DFT-r2SCAN predicts that a (010) film of CdNiF4 (about 10 Å thick ({110} on the underlying tetragonal axes)) has an electron affinity χ of 4.90 eV.
DFT-r2SCAN predicts that C-site Si (site 2 of 2) in GaHf4C3 (P63/mmc, No. 194) (1 of 18 replaced) has an electronic DOS in a window of about ±0.4 eV centered on the Fermi energy of 0.192 states/eV per atom.